Simulation summary

Q: What does r²SCAN give for AuCuZn$_{2}$ [No. 59] (-2.4% biaxial strain parallel to (001), zero out-of-plane strain)?
A: The average nearest-neighbor distance is 2.617 Å, the distance from zinc to the closest atom in its first coordination shell is 2.610 Å and the distance from Zn to its farthest first-shell neighbor is 2.740 Å.

Task: estimate the HSE result for Ba$_{3}$CaO$_{4}$ [No. 65].
Answer: computed lowest direct bandgap 3.200 eV